First-principles data

Calculations on an O atom (bonded to 3 In and 1 Zn; 3.18 Å from the defect) at an O vacancy holding one H (charge +1; as H on metal; the missing O was bonded to 1 In, 1 Ga and 2 Zn; nearest metals Ga at 1.9 Å, Zn at 2.0 Å, In at 2.1 Å, Zn at 2.6 Å and Ga at 3.5 Å) in a-InGaZnO4 (cooling rate 270 K/ps) with HSE06 on r2SCAN geometries (remark: such values missed their lab check; a learned potential made the glass) yield a quadrupole coupling C_Q of ¹⁷O of 2.76 MHz.